trigonal boron trioxide in P32 by DD-r²SCANH => lowest direct band-to-band transition energy minus band gap in DD-r2SCANH 0.00 eV
orthorhombic BaCdO2 in Pnma by DD-r²SCANH with spin-orbit coupling => lowest direct band-to-band transition energy minus band gap in DD-r2SCANH 0.11 eV
CO2 in Pa-3 by DD-r²SCANH => lowest direct band-to-band transition energy minus band gap in DD-r2SCANH 0.00 eV
tetragonal RbB(OH)4 in I-4 by DD-r²SCANH with spin-orbit coupling => lowest direct band-to-band transition energy minus band gap in DD-r2SCANH 0.25 eV
wurtzite zinc oxide by DD-r²SCANH with spin-orbit coupling => lowest direct band-to-band transition energy minus band gap in DD-r2SCANH 0.00 eV
cubic Cs2LiAlF6 in Fm-3m by DD-r²SCANH with spin-orbit coupling => lowest direct band-to-band transition energy minus band gap in DD-r2SCANH 0.02 eV
cubic lithium cesium sulfate in F-43m by DD-r²SCANH with spin-orbit coupling => lowest direct band-to-band transition energy minus band gap in DD-r2SCANH 0.00 eV
Lu2ZnZrO6 in Cmc21 by DD-r²SCANH with spin-orbit coupling => lowest direct band-to-band transition energy minus band gap in DD-r2SCANH 0.00 eV
orthorhombic Sr3Pb2O7 in Cmc21 by DD-r²SCANH with spin-orbit coupling => lowest direct band-to-band transition energy minus band gap in DD-r2SCANH 0.00 eV
rhombohedral lithium hexafluorophosphate in R-3 by DD-r²SCANH => lowest direct band-to-band transition energy minus band gap in DD-r2SCANH 0.00 eV
Rb2LiYBr6 elpasolite in Fm-3m by DD-r²SCANH with spin-orbit coupling => lowest direct band-to-band transition energy minus band gap in DD-r2SCANH 0.00 eV
tetragonal HgInGaTe4 in I-4 by DD-r²SCANH with spin-orbit coupling => lowest direct band-to-band transition energy minus band gap in DD-r2SCANH 0.00 eV
PbSb2O6-type strontium metaantimonate in P-31m by DD-r²SCANH with spin-orbit coupling => lowest direct band-to-band transition energy minus band gap in DD-r2SCANH 0.19 eV
orthorhombic BaLu2S4 in Cmcm by DD-r²SCANH with spin-orbit coupling => lowest direct band-to-band transition energy minus band gap in DD-r2SCANH 0.32 eV
K2Sn2O3 in I213 by DD-r²SCANH with spin-orbit coupling => lowest direct band-to-band transition energy minus band gap in DD-r2SCANH 0.02 eV
SrPbHgWO6 in R3 by DD-r²SCANH with spin-orbit coupling => lowest direct band-to-band transition energy minus band gap in DD-r2SCANH 0.00 eV